Simulation summary

| crystal | space group | theory | remark | ratio of bulk modulus to shear modulus | longitudinal acoustic velocity [km/s] | shear-wave speed c$_{s}$ [km/s] | Debye sound velocity v$_{D}$ [km/s] | T$_{D}$ [K] | κ$_{min}$ [W/(m K)] |
|---|---|---|---|---|---|---|---|---|---|
| Y(HSeO$_{3}$)(SeO$_{3}$)·2H$_{2}$O | No. 19 | r2SCAN+rVV10 | - | 1.97 | 4.32 | 2.38 | 2.65 | 353 | 1.0 |
| Ca$_{4}$LaIn$_{5}$ | No. 123 | r²SCAN | metallic, and in good metals electrons carry most of the heat | 1.85 | 3.71 | 2.08 | 2.32 | 225 | 0.47 |
| Sb4S3 | R-3m | r2SCAN+rVV10 | metallic, and in good metals electrons carry most of the heat | 1.82 | 3.40 | 1.92 | 2.13 | 213 | 0.45 |
| Y$_{2}$TaPt$_{4}$Ga$_{3}$ | No. 115 | r²SCAN | metallic, and in good metals electrons carry most of the heat | 4.87 | 4.00 | 1.61 | 1.82 | 204 | 0.57 |
| TiCl$_{3}$ | No. 2 | r2SCAN+U+rVV10 | - | 1.67 | 3.52 | 2.03 | 2.25 | 232 | 0.51 |
| MgPdAuIn | No. 216 | r²SCAN | metallic, and in good metals electrons carry most of the heat | 3.72 | 3.84 | 1.71 | 1.93 | 221 | 0.60 |
| VFeCoGe | No. 216 | r²SCAN | metallic, and in good metals electrons carry most of the heat | 2.29 | 6.35 | 3.34 | 3.73 | 490 | 1.4 |
| NiMn(PO$_{4}$)$_{2}$ | No. 11 | r2SCAN+U | - | 1.29 | 6.55 | 4.05 | 4.47 | 605 | 1.7 |
| BaSiO$_{3}$ | No. 15 | r²SCAN | - | 2.05 | 5.24 | 2.85 | 3.18 | 367 | 0.92 |
| GdCBr | No. 12 | r2SCAN+rVV10 | metallic, and in good metals electrons carry most of the heat | 1.86 | 3.00 | 1.68 | 1.87 | 199 | 0.45 |
| C2H18F6N8O2Si | P-1 | r2SCAN+rVV10 | - | 3.67 | 4.14 | 1.85 | 2.09 | 308 | 1.1 |
| ErPtBi | No. 216 | r²SCAN | metallic, and in good metals electrons carry most of the heat | 2.14 | 3.58 | 1.92 | 2.14 | 220 | 0.49 |
| ScNbAl$_{4}$ | No. 216 | r²SCAN | metallic, and in good metals electrons carry most of the heat | 1.18 | 7.99 | 5.04 | 5.55 | 646 | 1.5 |
| Sr$_{2}$Ag$_{3}$Zn$_{4}$Sn | No. 115 | r²SCAN | metallic, and in good metals electrons carry most of the heat | 3.91 | 3.42 | 1.49 | 1.69 | 179 | 0.45 |
| Pd$_{7}$Pt$_{2}$ | No. 162 | r²SCAN | metallic, and in good metals electrons carry most of the heat | 3.33 | 4.49 | 2.08 | 2.35 | 283 | 0.79 |
| Ag2Ga2Bi | I4/mmm | r²SCAN | metallic, and in good metals electrons carry most of the heat | 4.83 | 3.15 | 1.27 | 1.44 | 156 | 0.42 |
| V$_{2}$O$_{5}$ | No. 55 | r²SCAN | - | 1.35 | 4.78 | 2.92 | 3.22 | 401 | 1.0 |
| WMo$_{2}$ | No. 164 | r²SCAN | metallic, and in good metals electrons carry most of the heat | 2.09 | 5.98 | 3.23 | 3.61 | 429 | 1.1 |
| YAuZnGa$_{2}$ | No. 119 | r²SCAN | metallic, and in good metals electrons carry most of the heat | 2.53 | 4.16 | 2.11 | 2.37 | 266 | 0.66 |
| La$_{2}$HfO$_{5}$ | No. 62 | r²SCAN | - | 2.33 | 5.68 | 2.97 | 3.32 | 396 | 1.0 |
| Ag$_{5}$Sn | No. 12 | r²SCAN | metallic, and in good metals electrons carry most of the heat | 4.13 | 3.53 | 1.51 | 1.71 | 193 | 0.53 |
| YScPt2 | P21/m | r²SCAN | metallic, and in good metals electrons carry most of the heat | 3.01 | 3.85 | 1.85 | 2.08 | 228 | 0.57 |
| Ta$_{3}$CoN | No. 2 | r²SCAN | metallic, and in good metals electrons carry most of the heat | 2.32 | 5.19 | 2.72 | 3.04 | 379 | 1.0 |
| Rh4InSn6 | I-42m | r²SCAN | metallic, and in good metals electrons carry most of the heat | 2.49 | 4.44 | 2.27 | 2.54 | 274 | 0.65 |
| TaRu$_{2}$Rh | No. 123 | r²SCAN | metallic, and in good metals electrons carry most of the heat | 2.02 | 5.93 | 3.24 | 3.62 | 442 | 1.2 |
| K$_{3}$Nb(O$_{2}$)$_{4}$ | No. 121 | r²SCAN | - | 2.06 | 4.49 | 2.44 | 2.72 | 328 | 0.86 |
| MoRh$_{2}$Pt$_{2}$ | No. 12 | r²SCAN | metallic, and in good metals electrons carry most of the heat | 2.14 | 5.42 | 2.91 | 3.25 | 396 | 1.0 |
| Sr$_{5}$Sn$_{4}$ | No. 12 | r²SCAN | metallic, and in good metals electrons carry most of the heat | 1.47 | 3.65 | 2.18 | 2.41 | 218 | 0.41 |
| baddeleyite-type NbON | - | r²SCAN | - | 2.11 | 8.19 | 4.42 | 4.93 | 666 | 1.9 |
| Sm$_{2}$Ru$_{5}$Ga$_{9}$ | No. 139 | r²SCAN | metallic, and in good metals electrons carry most of the heat | 1.75 | 5.32 | 3.03 | 3.37 | 398 | 1.0 |
| Ag$_{2}$MgF$_{4}$ | No. 139 | r²SCAN | - | 6.19 | 4.15 | 1.51 | 1.72 | 217 | 0.72 |
| RuAsP | No. 31 | r²SCAN | - | 1.35 | 7.00 | 4.28 | 4.72 | 562 | 1.4 |